First-principles data

BEEF-vdW gives Ca3AsBrCl2 (No. 123) a bulk modulus of 35 GPa.
OFR2 predicts that barium manganite (No. 164) (remark: not the ground state) has a largest spin moment on one atom of 2.689 μB. When BaMnO3 (hexagonal, P63/mmc) is measured, the ordered moment is 3 μB (for Mn, 1.8 K).
DFT-PBEsol gives InAl3P3Sb (No. 25) (remark: doubtful) an electron effective mass of 0.30 electron masses.
DFT (r2SCAN) predicts that AgCd2InS4 (No. 121) has a volume of 25.0 Å³ per atom.
HSE06+D3 gives C2H12Ga2N2 (No. 14) (pressurized to 1 GPa) a volume of 8.9 Å³ per atom.
DFT-PBEsol gives SrMgLa2O5 (Immm) an electron effective mass of 0.99 electron masses.
DFT (r2SCAN) predicts that Ruddlesden–Popper bilayer strontium ruthenate (No. 139) has a magnetic moment of 0.34 μB per atom.
DD-r²SCANH gives C3F6 (No. 2) (pressurized to 1 GPa) a theoretical band gap of 9.78 eV.
PET-OMat-S (machine-learned potential) gives SrBaZrVO6 (No. 216) a volume of 13.6 Å³ per atom.
HSE03 predicts that CuTa2W5 (Pm) has a density of states within about 0.2 eV of the Fermi level of 0.466 states/eV per atom.
PBEsol+D3(BJ) gives tetragonal copper cadmium germanium selenide (-4.5% biaxial strain parallel to (100)) an energy relative to the unstrained cell of 16.39 meV/atom and a mean in-plane stress, positive in tension of -2.441 GPa.
DFT-PBEsol gives MgCd3Se3Te (No. 38) a bulk modulus of 47 GPa.